DFT results

bare Ir(111) surface, ordered monolayer of the thiol C4H10S (R-SH → RS* + ½ H2, R = butyl), molecular coverage 5.24 nm⁻², 1 per periodic cell | optB88-vdW on rev-vdW-DF2 geometries (remark: not checked against measurements; a thicker slab probably binds a little more strongly) | energy change per molecule on reaction of the gas with the uncoated surface (negative if energy is released): -1.92 eV
bare monoclinic HfO2(-111), ordered monolayer of the sulfonic acid C18H38O3S (R-SO3H → RSO3* + H*, R = octadecyl, H* on a surface anion), 4.58 molecules per nm², 2 per cell | BEEF-vdW on rev-vdW-DF2 geometries (remark: not checked against measurements) | energy change per molecule on reaction of the gas with the uncoated surface (negative if energy is released): -2.66 eV